DFT results

We ran optB86b-vdW on r²SCAN geometries on Li diffusing by the vacancy mechanism in AlSc [Pm-3m] (Sc-site substitutional–vacancy pair, vacancy also on the Sc site) (remark: not checked against measurements) and found that its solute-vacancy binding energy (positive if they attract) is 0.03 eV.

We ran RPBE on r²SCAN geometries on Bi diffusing by the vacancy mechanism in AlRu [Pm-3m] (Ru-site substitutional–vacancy pair, vacancy also on the Ru site) (remark: not checked against measurements; may not be converged with the cell's size) and found that its solute-vacancy binding energy (positive if they attract) is 0.29 eV.

We ran PBEsol on r²SCAN geometries on Pt migration by the vacancy mechanism in Ni3Si [Pm-3m] (on Ni's site, paired with a vacancy of Ni) (remark: not checked against measurements) and found that its solute-vacancy binding energy (positive if they attract) is 0.21 eV.

We ran PBEsol on r²SCAN geometries on W migration by the vacancy mechanism in OsAl [Pm-3m] (on Al's site, paired with a vacancy of Al) (remark: not checked against measurements; in the lowest pair an atom of Os has filled the Al vacancy and left its own site empty) and found that its solute-vacancy binding energy (positive if they attract) is 0.02 eV.

When Si diffusing by the vacancy mechanism in VN [P-6m2] (replacing vanadium, with a vanadium-site vacancy as its partner) is calculated with r2SCAN (remark: not checked against measurements; a structure wasn't relaxed in its final electronic state), the solute-vacancy binding energy (positive if they attract) is 0.93 eV.

We ran PBEsol on r²SCAN geometries on Ru diffusing by the vacancy mechanism in AlIr [Pm-3m] (begun from Ru on an Al site and an Al vacancy, lowest pair configuration with Ru relocated to an Ir site) (remark: not checked against measurements; the host rearranges differently round the pair and the lone vacancy) and found that its solute-vacancy binding energy (positive if they attract) is 0.10 eV.

We ran optB86b-vdW on r²SCAN geometries on Y diffusing by the vacancy mechanism in TiSi2 [Cmcm] (Ti-site substitution plus Ti vacancy, a < c < b cell convention) (remark: not checked against measurements) and found that its solute-vacancy binding energy (positive if they attract) is 0.09 eV.

When Ga migration by the vacancy mechanism in NbAl3 [I4/mmm] (on Al's site, paired with a vacancy of Al) is calculated with RPBE on r²SCAN geometries (remark: not checked against measurements), the solute-vacancy binding energy (positive if they attract) is -0.01 eV.

We ran r2SCAN on Re migration by the vacancy mechanism in V2N [P-31m] (on V's site, paired with a vacancy of V) (remark: not checked against measurements) and found that its solute-vacancy binding energy (positive if they attract) is 0.45 eV.

When Ni diffusing by the vacancy mechanism in RhSi [Pnma] (substitutional on the Si site, paired with a Si vacancy, b < a < c setting) is calculated with RPBE on r²SCAN geometries (remark: not checked against measurements), the solute-vacancy binding energy (positive if they attract) is 0.16 eV.

When Sn migration by the vacancy mechanism in RhAl [Pm-3m] (starting from Sn on Rh's site and a vacancy of Rh, whose lowest pair has Sn moved to Al's site) is calculated with RPBE on r²SCAN geometries (remark: not checked against measurements; may not be converged with the cell's size; the host rearranges differently round the pair and the lone vacancy), the solute-vacancy binding energy (positive if they attract) is 0.44 eV.

When Bi migration by the vacancy mechanism in PtAl2 [Fm-3m] (on Al's site, paired with a vacancy of Al) is calculated with optB86b-vdW on r²SCAN geometries (remark: not checked against measurements), the solute-vacancy binding energy (positive if they attract) is 0.50 eV.